Computed values

Calculations on the etch step (*Ge)3GeH + H2O(g) → (*Ge)2GeH(OH) + *GeH (H2O breaking the Ge-Ge back bond) on H-terminated Ge(111) (one H per surface Ge atom) (1.25 nm² cell) with r2SCAN+rVV10 yield a product Ge-O bond length (new bond) of 1.82 Å and a product Ge-H bond length (new bond) of 1.54 Å.